First-principles data

Q: What does r2SCAN give for Mg at the Hf position in monoclinic HfO2 (M_tot = 0 μ_B at q = 0, M_tot = 1 μ_B at q = -1) (remark: one charge is never the lowest (negative U); one vibration describes it poorly; the host also self-traps holes; from an extrapolated curve; such barriers missed their lab check, and real ones can be far lower)?
A: The classical capture barrier from the configuration-coordinate curves (hole capture at charge -1) is 0.61 eV.

Task: estimate the HSE06 result for Au on Si's site next to C on Si's site in diamond cubic Si [Fd-3m] (net spin 0 μB at charge +1 and 1 μB at charge 0) (remark: from an extrapolated curve; such barriers missed their lab check, and real ones can be far lower).
Answer: classical capture barrier from the configuration-coordinate curves (electron capture at charge +1) 1.42 eV

Task: estimate the r2SCAN result for Au at an interstitial site in β-Si3N4 [P6_3/m, No. 176] (M_tot = 1 μ_B at q = -2, M_tot = 0 μ_B at q = -3) (remark: one charge is never the lowest (negative U); such barriers missed their lab check, and real ones can be far lower).
Answer: classical capture barrier from the configuration-coordinate curves (electron capture at charge -2) 0.07 eV and Marcus capture barrier (electron capture at charge -2) 0.06 eV

Q: What does HISS give for Ti on Si's site in 4H-SiC [P63mc] (on the quasi-cubic site of Si, net spin 0 μB at charge 0 and 1 μB at charge -1) (remark: such barriers missed their lab check, and real ones can be far lower)?
A: The classical capture barrier from the configuration-coordinate curves (electron capture at charge 0) is 0.02 eV and the Marcus capture barrier (electron capture at charge 0) is 0.02 eV.